First-principles data

Measurements on FeBiO3 (perovskite) find a saturation moment per atom of 0.01 μB (in a saturating field, 5 K, weak ferromagnetism of canted antiferromagnet, epitaxial film, SQUID magnetometry). Calculations on FeBiO3 (Pcca, No. 54) with r2SCAN+rVV10 yield a net magnetic moment μ of 0.00 μ_B/atom.